First-principles data

DFT (r2SCAN) gives the 193Ir Mössbauer spectrum of Ca3Ir2Cu2Si4 (Immm) an isomer shift against Ir metal (Ir) of 0.02 mm/s.
r2SCAN+rVV10 gives the Mössbauer hyperfine parameters of 193Ir in aluminum iridium chloride (AlIrCl$_{6}$) (C2, #5) an isomer shift against Ir metal (Ir) of -1.94 mm/s.
DFT (r2SCAN) gives the Mössbauer hyperfine parameters of 193Ir in calcium silver iridium fluoride (CaAg$_{2}$IrF$_{8}$) (P2/m, #10) an isomer shift against Ir metal (Ir) of -2.02 mm/s.
DFT (r2SCAN) gives the Mössbauer hyperfine parameters of 193Ir in intermetallic CaMgIr$_{4}$ (F$\bar{4}$3m, #216) an isomer shift against Ir metal (Ir) of 1.17 mm/s.
DFT (r2SCAN) gives the Mössbauer hyperfine parameters of 193Ir in barium manganese iridium oxide (Ba$_{2}$MnIr$_{3}$O$_{12}$) (R$\bar{3}$m, #166) an isomer shift against Ir metal (Ir) of 0.28 mm/s.
DFT (r2SCAN) predicts that the Mössbauer hyperfine parameters of 193Ir in intermetallic IrPd$_{3}$ (I4/mmm, #139) has an isomer shift against Ir metal (Ir) of -0.16 mm/s.
DFT (r2SCAN) predicts that the Mössbauer hyperfine parameters of 193Ir in lanthanum iridium germanide (La$_{2}$Ir$_{2}$Ge) (C2/c, #15) has an isomer shift against Ir metal (Ir) of 1.31 mm/s.
DFT (r2SCAN) predicts that the Mössbauer hyperfine parameters of 193Ir in Y$_{2}$RhIrB$_{2}$N$_{2}$ (P$\bar{4}$m2, #115) has an isomer shift against Ir metal (Ir) of 0.93 mm/s.
DFT (r2SCAN) predicts that the 193Ir Mössbauer spectrum of V2Ni6Ir (C2/m) has an isomer shift against Ir metal (Ir) of 1.58 mm/s.
DFT (r2SCAN) predicts that the Mössbauer hyperfine parameters of 193Ir in intermetallic CrRu$_{2}$Ir (P4/mmm, #123) has an isomer shift against Ir metal (Ir) of 1.30 mm/s.
DFT (r2SCAN) predicts that the Mössbauer hyperfine parameters of 193Ir in intermetallic Ti$_{4}$IrIn (C2/m, #12) has an isomer shift against Ir metal (Ir) of 1.62 mm/s.
DFT (r2SCAN) predicts that the Mössbauer hyperfine parameters of 193Ir in intermetallic VMnIrZn (F$\bar{4}$3m, #216) has an isomer shift against Ir metal (Ir) of 0.97 mm/s and a quadrupole splitting (Ir) of 0.00 mm/s.
DFT (r2SCAN) predicts that the Mössbauer hyperfine parameters of 193Ir in intermetallic IrPd$_{2}$Zn$_{4}$ (I4/mmm, #139) has an isomer shift against Ir metal (Ir) of -0.64 mm/s.
DFT (r2SCAN) predicts that the 193Ir Mössbauer spectrum of CrIr4CuGa2 (P4/mmm) has an isomer shift against Ir metal (Ir) of -0.74 mm/s.
DFT (r2SCAN) gives the Mössbauer hyperfine parameters of 193Ir in intermetallic Ti$_{2}$MnIr (P4/mmm, #123) an isomer shift against Ir metal (Ir) of 1.96 mm/s.
DFT (r2SCAN) gives the Mössbauer hyperfine parameters of 193Ir in intermetallic NbCo$_{2}$Ir (P4/mmm, #123) an isomer shift against Ir metal (Ir) of 1.45 mm/s.